We ran DFT-r2SCAN on YBiO2F2 (P-4m2) and found that its electron effective mass m_n* (density of states) is 0.45 m0, its effective density of states in the conduction band at room temperature is 7.6e+18 per cm³, its spacing of the two lowest CBs is 2.40 eV, its hole effective mass m_h* is 1.6 m0, its valence band DOS mass is 2.2 m0 and its effective DOS N_v (T = 300 K) is 8.3e+19 per cm³.

We ran r2SCAN+rVV10 on TlYCl6 (R-3) and found that its electron effective mass m_n* (density of states) is 3.4 m0, its effective density of states in the conduction band at room temperature is 1.6e+20 per cm³, its spacing of the two lowest CBs is 2.91 eV, its hole effective mass m_h* is 4.1 m0, its valence band DOS mass is 12 m0 and its effective DOS N_v (T = 300 K) is 1e+21 per cm³.

When Tm5V2O12 (C2/m) is calculated with r2SCAN+U, the electron effective mass m_n* (density of states) is 22 m0, the effective density of states in the conduction band at room temperature is 2.7e+21 per cm³, the gap to the next-higher conduction band in the same spin channel is 0.30 eV, the hole effective mass m_h* is 9.8 m0, the valence band DOS mass is 13 m0 and the effective DOS N_v (T = 300 K) is 1.1e+21 per cm³.

We ran r2SCAN+rVV10 on Ba2In5As5 (Pnma) and found that its electron effective mass m_n* (density of states) is 0.38 m0, its effective density of states in the conduction band at room temperature is 5.9e+18 per cm³, its spacing of the two lowest CBs is 0.00 eV, its hole effective mass m_h* is 0.66 m0, its valence band DOS mass is 1.7 m0 and its effective DOS N_v (T = 300 K) is 5.4e+19 per cm³.